A Pb-on-Sb substitution (Pb_Sb) in AuZr₃Hf₃Sb₂ (P31m, No. 157) (substitution level 1/6) was studied in MS0 (remark: doubtful: it includes the strain energy of another functional's geometry), where its ΔE_sub equals 1.18 eV.
Ag substituting for Ni in CeNi2 (Fd-3m) (1 in 16) was studied in DFT-PBEsol, where its D(E) averaged from about 0.4 eV below to about 0.4 eV above EF equals 2.222 states/eV per atom.